We ran r2SCAN on V4Zn5 [I4/mmm] and found that its states at the Fermi level is 0.55 per eV per atom.

When La2Mn2Ge2N [C2/m] is calculated with r2SCAN, the resistivity times mean free path along worst axis is 179 ×10⁻¹⁶ Ω m².

We ran r2SCAN on Mg3PdAl3Si2 [P-62m] and found that its interband ε2 (3 eV) is 29 and its interband ε2 (5 eV) is 6.9.

When Sr2Al7 [P-3m1] is calculated with r2SCAN, the reflectance (450 nm) is 66 %, the reflectance (550 nm) is 67 %, the reflectance (633 nm) is 67 % and the reflectance (650 nm) is 67 %.

When La₆Ge₃TeSe₂ [C2/m] is calculated with r2SCAN+rVV10, the sunlight absorbed by an opaque piece is 64 %, the daylight through a 10 nm film is 48 %, the width of hyperbolic range is 0.00 eV and the mean interband ε2 from 800 to 2500 nm is 13.

When Y₂Sc₃S₄ [P-3m1] is calculated with r2SCAN, the colour CIELAB (L*) is 76, the colour CIELAB (a*) is 4, the colour CIELAB (b*) is 19 and the colour CIELAB (C*) is 20.

When Ti₂PdPtCu₂Al₂ [P-4m2] is calculated with r2SCAN, the plasma frequency is 2.67 eV, the rms Fermi velocity is 2.94 ×10⁵ m/s, the resistivity times mean free path is 22.1 ×10⁻¹⁶ Ω m², the lowest plasma frequency is 2.60 eV, the highest plasma frequency is 2.70 eV and the resistivity times mean free path along best axis is 21.1 ×10⁻¹⁶ Ω m².

When Sc2ZrPdO [P4/mmm] is calculated with r2SCAN, the wavelength (dip in reflectance) is 630 nm and the reflectance (dip in reflectance) is 46 %.

When Y₂SiO₄Se [Pbcm] is calculated with r2SCAN, the hole mass (along b) is 0.33 m_e, the hole mass (along c) is 18 m_e and the hole mass (along a) is 26 m_e.

We ran r2SCAN on HoHg₂ [P6/mmm] and found that its net moment without 4f moments is 0.20 μB per formula unit, its magnetisation without 4f moments is 0.034 T and its spin polarisation at Fermi level percent without 4f moments is 21.

When U6CN5 [C2/m] is calculated with r2SCAN, the nearest neighbours (U–N) is 2.45 Å and the nearest neighbours (U–C) is 2.48 Å.

We ran r2SCAN on Rh₄IrZn [Pmmm] and found that its interband ε2 (3 eV) is 15 and its interband ε2 (5 eV) is 4.8.

When LaYS2F2 [P4mm] is calculated with r2SCAN, the elastic constant (C11) is 171 GPa, the elastic constant (C12) is 70.1 GPa, the elastic constant (C13) is 77.1 GPa, the elastic constant (C33) is 157 GPa, the elastic constant (C44) is 49.3 GPa and the elastic constant (C66) is 64.0 GPa.

When Pu(IO₃)₄ [P4₂/n] is calculated with r2SCAN+rVV10 shifted to the HSE06 gap, the refractive index at long wavelengths is 2.05, the electronic permittivity is 4.19, the refractive index at 589 nm is 2.10, the birefringence at long wavelengths is 0.081, the birefringence at 589 nm is 0.092 and the Abbe number is 28.

We ran r2SCAN+U on Sr₂Ni₃F₁₀ [C2/m] and found that its elastic constant (C44) is 30.5 GPa, its elastic constant (C55) is 28.9 GPa, its elastic constant (C66) is 23.6 GPa, its elastic constant (C15) is 0.2 GPa, its elastic constant (C25) is 1.8 GPa and its elastic constant (C35) is 9.0 GPa.

We ran r2SCAN on Nb₃Mn [Immm] and found that its plasma frequency is 4.46 eV, its rms Fermi velocity is 3.66 ×10⁵ m/s, its resistivity times mean free path is 9.95 ×10⁻¹⁶ Ω m², its lowest plasma frequency is 3.58 eV, its highest plasma frequency is 5.50 eV and its resistivity times mean free path along best axis is 6.89 ×10⁻¹⁶ Ω m².